Calculated properties

| compound | space group | case | theory | remark | result |
|---|---|---|---|---|---|
| InK₃Br₄ | I4/mmm | - | evGW@r2SCAN | - | calculated minimum direct band gap 4.743 eV |
| CdCaSi | P4/nmm | - | r²SCAN | - | formation energy -0.4 eV atom⁻¹ |
| NaLi3B2F10 | C2/m | - | GGA-PBEsol | - | calculated bandgap energy 7.4 eV |
| PbAl2SnO6 | Amm2 | - | BLYP | - | volume 12 Å3/atom |
| tantalum disilicide | Fddd | [100], [001] shear strain component = +4.5% | GGA-PBEsol | - | near-Fermi-level density of states (DOS, window half-width ≈ 0.2 eV) 0.316 states/eV per atom; strain energy per atom 12.49 meV per atom; shearing stress 6.139 GPa |
| Rb3TeF | Pm-3m | - | rMGGAC | - | calculated bandgap energy 3.5 eV |
| Ni₈CrV | P4/m | +2.4% biaxial strain parallel to (001) | r²SCAN | - | strain perpendicular to the (001) plane -3.096 % |
| KCsH₂S₂ | Pm | (100) biaxial strain, ε_∥ = +2%, ε_⊥ = 0 | HSE06 | - | calculated minimum direct band gap 3.960 eV |
| α-O | C2/m | at 4.5 GPa | r2SCAN+D3(BJ) | - | minimum optical phonon frequency ω_min at the Γ point (imaginary modes negative) 208.2 cm^-1 |
| Y₂SSe₂ | Immm | lattice fixed to that of Sc₂SSe₂ | r²SCAN | - | calculated bandgap energy 0.7 eV |
| Sn₂Si₇Ge | Cm | - | HSE06 | - | m_e* 0.26 m_0 |
| BaSrInGaAl2 | Imm2 | - | rMS-RPBEl | doubtful: it includes the strain energy of another functional's geometry | formation energy -0.4 eV atom⁻¹ |
| HgCs₂ClBr₃ | Immm | - | PET-OMAD-S (machine-learned potential) | - | minimum optical phonon frequency ω_min at the Γ point (imaginary modes negative) 29.61 cm^-1 |
| Al₄GaP₅ | I-4 | -0.8% biaxial strain parallel to (001) | PET-OMAD-S+D3(BJ) (machine-learned potential) | - | strain energy per atom 0.988 meV per atom; average in-plane stress (tensile positive) -0.989 GPa |
| Ti₃NbSb₂P₂ | P3m1 | uniaxial [0001] strain of +3% | r²SCAN | - | mean transverse strain ε_trans -0.991 % |
| Bi₂Au₃KRb₂ | R-3m | at 2 gigapascals | r²SCAN | - | volume 31 Å3/atom |